Simulation summary

When monoclinic (P21/c) HfO2 with Ca on 6.25% of the cation sites and compensating vacancies on 3.12% of the O sites (stress-free, one quasi-random Hf30Ca2O62 cell) is calculated with r2SCAN+rVV10, the monoclinic angle β is 99.1 ° and the cell volume normalized per cation site is 34.66 Å³.

When O-deficient, N-doped monoclinic HfO$_2$ (P21/c), 3.12% of anion sites holding N and 1.56% of O sites empty for charge neutrality (fully relaxed Hf$_{32}$O$_{61}$N$_2$ supercell) is calculated with r2SCAN+rVV10, the monoclinic angle β is 99.4 ° and the cell volume normalized per cation site is 34.36 Å³.

We ran r2SCAN+rVV10 on Ce-doped m-Hf$_{0.5}$Zr$_{0.5}$O$_2$ (P21/c), 6.25 cat% Ce (coherent with the (001) plane of the polar phase at +1% biaxial strain, in its own most stable orientation, one SQS supercell (Hf$_{15}$Zr$_{15}$Ce$_2$O$_{64}$)) and found that its monoclinic angle β is 98.8 °, its cell volume normalized per cation site is 35.27 Å³ and its average biaxial film stress σ$_f$ (compressive negative) is 3.2 GPa.

When monoclinic HfO$_2$ of space group P21/c doped with Gd (3.12% of cation sites) and Sc (3.12% of cation sites), compensated by vacancies on 1.56% of O sites (unstressed, disorder represented by a single Hf$_{30}$GdScO$_{63}$ quasirandom cell) is calculated with r2SCAN+rVV10, the monoclinic angle β is 99.2 ° and the cell volume normalized per cation site is 34.45 Å³.

When O-deficient, Sb-doped monoclinic Hf$_{0.5}$Zr$_{0.5}$O$_2$ (P21/c), 6.25% of cation sites holding Sb and 1.56% of O sites empty for charge neutrality (unstressed, disorder represented by a single Hf$_{15}$Zr$_{15}$Sb$_2$O$_{63}$ quasirandom cell) is calculated with r2SCAN+rVV10, the monoclinic angle β is 99.0 ° and the cell volume normalized per cation site is 34.94 Å³.

We ran r2SCAN+rVV10 on O-deficient, Al-doped monoclinic Hf$_{0.5}$Zr$_{0.5}$O$_2$ (P21/c), 6.25% of cation sites holding Al and 1.56% of O sites empty for charge neutrality (unstressed, disorder represented by a single Hf$_{15}$Zr$_{15}$Al$_2$O$_{63}$ quasirandom cell) and found that its monoclinic angle β is 99.3 ° and its cell volume normalized per cation site is 34.40 Å³.

When ZrO$_2$ in the monoclinic P21/c phase, Nb substituting on 3.12% of cation sites and N on 1.56% of anion sites (unstressed, disorder represented by a single Zr$_{31}$NbO$_{63}$N quasirandom cell) is calculated with r2SCAN+rVV10, the monoclinic angle β is 99.2 ° and the cell volume normalized per cation site is 34.97 Å³.

We ran r2SCAN+rVV10 on O-deficient, Bi-doped monoclinic HfO$_2$ (P21/c), 6.25% of cation sites holding Bi and 1.56% of O sites empty for charge neutrality (unstressed, disorder represented by a single Hf$_{30}$Bi$_2$O$_{63}$ quasirandom cell) and found that its monoclinic angle β is 98.9 ° and its cell volume normalized per cation site is 34.68 Å³.